* Sn-doped polar orthorhombic ZrO2 (Pca2₁) with Sn on 3.12% of cation sites, zero stress, single Zr31SnO64 SQS, single domain, axis 1 ∥ long axis, axis 3 ∥ P (fluorite reference): r2SCAN meta-GGA (remark: not checked against measurements) elastic constant C44 86 GPa, elastic constant C55 79 GPa, elastic constant C66 119 GPa